DFT results

| Crystal | System | Method | Remark | Result |
|---|---|---|---|---|
| amorphous In-Ga-Zn-O (In:Ga:Zn = 1:1:2) | Zn atom (neighbours O at 1.93, 1.94, 1.97 and 2.07 Å; nearest metal Zn at 2.87 Å; 2.25 Å from the defect) at interstitial H (charge +1; as a hydroxyl; nearest metals Zn at 2.2 Å, Zn at 2.5 Å, Zn at 2.5 Å, In at 2.7 Å and Zn at 3.1 Å) | r2SCAN | such values missed their lab check; a learned potential made the glass | zinc-67 quadrupolar coupling C_Q 14.7 MHz; quadrupole asymmetry parameter η 0.64 |
| InGaZnO$_4$ in a low-density amorphous state at 5.53 g/cm³ | Zn atom (bonded to 4 O; 3.54 Å from the defect) at interstitial H (charge -1; as a hydroxyl; nearest metals Zn at 2.3 Å, In at 2.5 Å, In at 2.6 Å, In at 3.0 Å and Ga at 3.5 Å) | LAK on r2SCAN geometries | such values missed their lab check; a learned potential made the glass; metals trap two of the electrons, and in HSE06 such forms are almost never as stable as charge +1; includes a lasting rearrangement of the glass | zinc-67 quadrupolar coupling C_Q 20.8 MHz |
| amorphous In-Ga-Zn-O (In:Ga:Zn = 5:1:6) | Zn atom (bonded to 5 O; 3.77 Å from the defect) at an O vacancy holding one H (charge -1; as H on metal; the missing O was bonded to 1 In, 1 Ga and 2 Zn; nearest metals Zn at 2.0 Å, In at 2.1 Å, Zn at 2.3 Å, Ga at 2.4 Å and Zn at 2.9 Å) | LAK on r2SCAN geometries | such values missed their lab check; a learned potential made the glass; it may ionize in a larger cell; metals trap two of the electrons, and in HSE06 such forms are almost never as stable as charge +1; the sign means little, as η is near 1 | zinc-67 quadrupolar coupling C_Q -23.4 MHz |
| amorphous In-Ga-Zn-O (In:Ga:Zn = 4:2:3) | Zn atom (bonded to 3 O and 1 H; to 4 O without the defect; 1.96 Å from the defect) at an O vacancy holding one H (charge +1; as H on metal; the missing O was bonded to 1 In, 1 Ga and 2 Zn; nearest metals Ga at 1.7 Å, Zn at 2.1 Å, In at 2.5 Å, Zn at 2.8 Å and Zn at 3.5 Å) | HSE06 on r2SCAN geometries | such values missed their lab check; a learned potential made the glass | zinc-67 quadrupolar coupling C_Q -43.5 MHz |
| amorphous In-Ga-Zn-O (In:Ga:Zn = 2:1:2) | Zn atom (bonded to 4 O; 3.66 Å from the defect) at interstitial H (charge +1; as a hydroxyl; nearest metals In at 2.5 Å, In at 2.7 Å, In at 2.8 Å, Zn at 2.8 Å and In at 2.9 Å) | HSE06 on r2SCAN geometries | such values missed their lab check; a learned potential made the glass; includes a lasting rearrangement of the glass; the sign means little, as η is near 1 | zinc-67 quadrupolar coupling C_Q -27.2 MHz |
| amorphous In-Ga-Zn-O (In:Ga:Zn = 1:3:6) | Zn atom (bonded to 4 O; 3.12 Å from the defect) at an O vacancy (charge +2; the missing O was bonded to 1 Ga and 3 Zn; nearest metals Zn at 1.9 Å, Zn at 2.4 Å, Ga at 2.8 Å, Zn at 3.0 Å and Zn at 3.1 Å) | LAK on r2SCAN geometries | such values missed their lab check; a learned potential made the glass | zinc-67 quadrupolar coupling C_Q 25.3 MHz |
| amorphous In-Zn oxide (In:Zn = 1:3) | Zn atom (bonded to 4 O at 1.90 to 2.11 Å), defect-free, quenched sample 3 | HSE06 on r2SCAN geometries | such values missed their lab check; a learned potential made the glass | zinc-67 quadrupolar coupling C_Q 21.7 MHz |
| amorphous In-Ga-Zn-O (In:Ga:Zn = 2:3:1) | Zn atom (bonded to 4 O; 3.27 Å from the defect) at an O vacancy holding two H (charge +2; as one H on metal and a hydroxyl; the missing O was bonded to 1 In and 2 Ga; nearest metals Ga at 2.0 Å, In at 2.0 Å, Ga at 2.5 Å, Zn at 3.5 Å and Ga at 3.5 Å) | LAK on r2SCAN geometries | such values missed their lab check; a learned potential made the glass | zinc-67 quadrupolar coupling C_Q 15.2 MHz |
| amorphous In-Zn oxide (In:Zn = 1:5) | Zn atom (bonded to 4 O; 3.61 Å from the defect) at interstitial H (charge -1; as a hydroxyl; nearest metals Zn at 2.3 Å, Zn at 2.4 Å, Zn at 2.4 Å, Zn at 2.5 Å and In at 2.8 Å) | LAK on r2SCAN geometries | such values missed their lab check; a learned potential made the glass; it may ionize in a larger cell; metals trap two of the electrons, and in HSE06 such forms are almost never as stable as charge +1 | zinc-67 quadrupolar coupling C_Q 25.8 MHz |
| amorphous In-Ga-Zn-O (In:Ga:Zn = 5:1:3) | Zn atom (bonded to 4 O; 2.94 Å from the defect) at interstitial H (charge -1; as H on metal; nearest metals Zn at 1.6 Å, Zn at 1.7 Å, Zn at 2.9 Å, In at 2.9 Å and Ga at 3.0 Å) | r2SCAN | such values missed their lab check; a learned potential made the glass; usually not the lowest form at this charge | zinc-67 quadrupolar coupling C_Q -21.9 MHz; quadrupole asymmetry parameter η 0.09 |
| amorphous In-Ga-Zn oxide (In:Ga:Zn = 3:1:1) | Zn atom (bonded to 4 O; to 5 O without the defect; 2.08 Å from the defect) at an O vacancy (charge 0; the missing O was bonded to 2 In and 1 Zn; nearest metals In at 2.0 Å, Zn at 2.1 Å, In at 2.6 Å, In at 2.7 Å and Ga at 3.4 Å) | r2SCAN | such values missed their lab check; a learned potential made the glass; it may ionize in a larger cell | zinc-67 quadrupolar coupling C_Q -14.2 MHz; quadrupole asymmetry parameter η 0.51 |
| amorphous In-Ga-Zn-O (In:Ga:Zn = 2:2:1) | Zn atom (bonded to 4 O; 2.97 Å from the defect) at interstitial H (charge -1; as H on metal; nearest metals In at 1.9 Å, In at 1.9 Å, Zn at 3.0 Å, Ga at 3.3 Å and In at 3.4 Å) | LAK on r2SCAN geometries | such values missed their lab check; a learned potential made the glass; usually not the lowest form at this charge | zinc-67 quadrupolar coupling C_Q -26.8 MHz |
| amorphous GaZnO_x (Ga/Zn = 1/1) | Zn atom (bonded to 5 O; to 4 O without the defect; 2.62 Å from the defect) at an O vacancy holding two H (charge +2; as one H on metal and a hydroxyl; the missing O was bonded to 2 Ga and 1 Zn; nearest metals Ga at 1.7 Å, Ga at 2.1 Å, Zn at 2.2 Å, Zn at 3.3 Å and Zn at 3.5 Å) | LAK on r2SCAN geometries | such values missed their lab check; a learned potential made the glass | zinc-67 quadrupolar coupling C_Q -38.3 MHz |
| amorphous In-Ga-Zn oxide (In:Ga:Zn = 1:1:4) | Zn atom (bonded to 4 O; 3.76 Å from the defect) at an O vacancy holding one H (charge +1; as H on metal; the missing O was bonded to 1 Ga and 3 Zn; nearest metals Ga at 1.7 Å, Zn at 1.9 Å, Zn at 2.5 Å, Zn at 2.6 Å and Zn at 3.2 Å) | LAK on r2SCAN geometries | such values missed their lab check; a learned potential made the glass; includes a lasting rearrangement of the glass | zinc-67 quadrupolar coupling C_Q 26.8 MHz |
| amorphous In-Ga-Zn-O (In:Ga:Zn = 4:1:1) | Zn atom (neighbours O at 1.92, 1.98 and 2.06 Å; H at 1.74 Å; nearest metal Zn at 2.74 Å; 1.74 Å from the defect) at interstitial H (charge -1; as H on metal; nearest metals Zn at 1.7 Å, In at 2.3 Å, In at 2.4 Å, In at 2.5 Å and In at 3.0 Å) | LAK on r2SCAN geometries | such values missed their lab check; a learned potential made the glass; usually not the lowest form at this charge; includes a lasting rearrangement of the glass; the sign means little, as η is near 1 | zinc-67 quadrupolar coupling C_Q 24.1 MHz; quadrupole asymmetry parameter η 0.87 |
| amorphous In-Ga-Zn-O (In:Ga:Zn = 2:1:1) | Zn atom (bonded to 4 O; 2.30 Å from the defect) at interstitial H (charge -1; as H on metal; nearest metals In at 1.8 Å, Zn at 1.9 Å, Zn at 1.9 Å, Zn at 2.3 Å and Ga at 3.2 Å) | LAK on r2SCAN geometries | such values missed their lab check; a learned potential made the glass; usually not the lowest form at this charge | zinc-67 quadrupolar coupling C_Q 15.4 MHz |
| amorphous In-Ga-Zn-O (In:Ga:Zn = 3:1:2) | Zn atom (neighbours O at 1.95, 1.98, 1.99 and 2.48 Å; H at 1.77 Å; nearest metal Zn at 2.89 Å; 1.77 Å from the defect) at interstitial H (charge -1; as H on metal; nearest metals Zn at 1.8 Å, In at 1.9 Å, Zn at 2.5 Å, In at 2.7 Å and Ga at 3.3 Å) | r2SCAN | such values missed their lab check; a learned potential made the glass; usually not the lowest form at this charge; includes a lasting rearrangement of the glass | zinc-67 quadrupolar coupling C_Q 17.2 MHz; quadrupole asymmetry parameter η 0.75 |
| amorphous GaZnO_x (Ga/Zn = 1/5) | Zn atom (bonded to 4 O; 2.57 Å from the defect) at interstitial H (charge +1; as a hydroxyl; nearest metals Ga at 2.3 Å, Zn at 2.6 Å, Ga at 2.7 Å, Zn at 2.9 Å and Zn at 3.1 Å) | r2SCAN | such values missed their lab check; a learned potential made the glass | zinc-67 quadrupolar coupling C_Q 19.4 MHz; quadrupole asymmetry parameter η 0.85 |
| amorphous In-Ga-Zn-O (In:Ga:Zn = 2:1:3) | Zn atom (bonded to 4 O; 3.62 Å from the defect) at an O vacancy holding two H (charge 0; as two H on metals; the missing O was bonded to 1 In and 2 Zn; nearest metals Zn at 2.2 Å, In at 2.2 Å, Zn at 2.4 Å, In at 2.9 Å and Zn at 3.2 Å) | r2SCAN | such values missed their lab check; a learned potential made the glass | zinc-67 quadrupolar coupling C_Q 20.3 MHz; quadrupole asymmetry parameter η 0.56 |
| amorphous In-Ga-Zn oxide (In:Ga:Zn = 3:2:1) | Zn atom (bonded to 5 O; 3.62 Å from the defect) at interstitial H (charge -1; as H on metal; nearest metals In at 1.9 Å, In at 2.0 Å, Ga at 2.8 Å, Ga at 3.0 Å and In at 3.5 Å) | r2SCAN | such values missed their lab check; a learned potential made the glass; the structure isn't a minimum in HSE06; usually not the lowest form at this charge | zinc-67 quadrupolar coupling C_Q 24.5 MHz; quadrupole asymmetry parameter η 0.53 |
| amorphous In-Ga-Zn oxide (In:Ga:Zn = 1:2:1) | Zn atom (bonded to 4 O at 1.93 to 2.03 Å), defect-free, quenched sample 3 | r2SCAN | such values missed their lab check; a learned potential made the glass | zinc-67 quadrupolar coupling C_Q 18.4 MHz; quadrupole asymmetry parameter η 0.43 |